DFT results

amorphous InGaZnO4 of low density (5.53 g/cm³), Zn atom (bonded to 4 O; 3.68 Å from the defect) at interstitial H (charge +1; as a hydroxyl; nearest metals In at 2.5 Å, Zn at 2.6 Å, Zn at 2.8 Å, Ga at 2.9 Å and Zn at 3.2 Å) | r2SCAN (remark: such values missed their lab check; a learned potential made the glass) | zinc-67 quadrupolar coupling C_Q -26.3 MHz | EFG asymmetry parameter η 0.88